| formula | space group | system | theory | remark | result |
|---|---|---|---|---|---|
| α-Al2O3 | R-3c, #167 | pair made of a germanium-for-aluminum substitution and a zinc-for-aluminum substitution, charge +1, spin 1/2, about C1 symmetry, nucleus: O with 3 Al at 1.87 to 1.94 Å and 1 Zn at 2.08 Å, 2.58 Å from the atom with the most spin | HSE06 | - | isotropic ¹⁷O hyperfine coupling a -28.7 MHz; axial ¹⁷O hyperfine coupling b (A∥ = a + 2b) -35.6 MHz; quadrupole coupling eQVzz/h of ¹⁷O -3.87 MHz; field-gradient asymmetry η 0.82; net spin on the atom (in its Voronoi cell) 0.211 electrons; net s spin on the atom (in its PAW sphere) 0.005 electrons |
| β-Ga2O3 | C2/m | Al on Ga's site next to Li on Ga's site, charge +1, spin 3/2, on the Ga site with 4 O at a mean 1.84 Å and the Ga site with 6 O at a mean 2.00 Å, about C1 symmetry, nucleus: O with 2 Ga at 1.90 to 2.01 Å and 1 Li at 1.92 Å, 2.97 Å from the atom with the most spin | HSE06 | the ground state is unsure | isotropic ¹⁷O hyperfine coupling a -20.4 MHz; axial ¹⁷O hyperfine coupling b (A∥ = a + 2b) -41.7 MHz; quadrupole coupling eQVzz/h of ¹⁷O -12.3 MHz; field-gradient asymmetry η 0.52; net spin on the atom (in its Voronoi cell) 0.819 electrons; net s spin on the atom (in its PAW sphere) 0.014 electrons |
| monoclinic HfO2 | P21/c, #14 | pair made of a lanthanum-for-hafnium substitution and a scandium-for-hafnium substitution, charge -1, spin 1/2, about C1 symmetry, nucleus: O with 1 O at 2.11 Å, 3 Hf at 2.16 to 2.18 Å and 1 Sc at 2.63 Å, 2.11 Å from the atom with the most spin | r2SCAN on HSE06 geometries | this charge is never the stable one; in a test radical the isotropic part was over 25% off the all-electron value | isotropic ¹⁷O hyperfine coupling a -98.8 MHz; axial ¹⁷O hyperfine coupling b (A∥ = a + 2b) -72.1 MHz |
| HfZrO4 | Pc, #7 | pair made of a scandium-for-hafnium substitution and a titanium-for-hafnium substitution, polar orthorhombic phase, Hf and Zr in alternate (001) planes, charge 0, spin 1/2, about C1 symmetry, nucleus: O with 1 Ti at 1.86 Å, 1 Zr at 2.26 Å and 1 Hf at 2.41 Å, 2.4 Å from the atom with the most spin | PBEsol on HSE06 geometries | a lower, rearranged state exists | isotropic ¹⁷O hyperfine coupling a -16.6 MHz; axial ¹⁷O hyperfine coupling b (A∥ = a + 2b) -32.7 MHz; net spin on the atom (in its Voronoi cell) 0.213 electrons |
| monoclinic ZrO2 | P21/c, #14 | pair made of a titanium-for-zirconium substitution and an oxygen vacancy, charge 0, spin 1, on the O site with 3 Zr at a mean 2.09 Å, about C1 symmetry, nucleus: O with 4 Zr at 2.13 to 2.31 Å, 6.09 Å from the atom with the most spin | PBEsol on HSE06 geometries | - | isotropic ¹⁷O hyperfine coupling a -5.36 MHz; axial ¹⁷O hyperfine coupling b (A∥ = a + 2b) -0.55 MHz; quadrupole coupling eQVzz/h of ¹⁷O -0.94 MHz; net spin on the atom (in its Voronoi cell) 0.009 electrons |